First-principles data

Formula, Case, Method, Remark, Zn 2p core-level shift (CLS) from the mean Zn binding energy in the pristine film [eV]
InGaZnO4 with an amorphous structure, "Zn atom (neighbours O at 1.90, 1.91 and 2.03 Å; H at 1.80 Å; nearest metal Ga at 3.07 Å; 1.8 Å from the defect) at an O vacancy holding one H (charge +1; as H on metal; the missing O was bonded to 1 In, 1 Ga and 1 Zn; nearest metals Zn at 1.9 Å, Ga at 2.0 Å, In at 2.2 Å, Ga at 2.6 Å and Ga at 2.9 Å)", HSE06 ΔSCF on r2SCAN geometries, "not checked against measurements; a learned potential made the glass; without the cell's charged background, about 0.2 eV higher per unit of positive charge", 0.22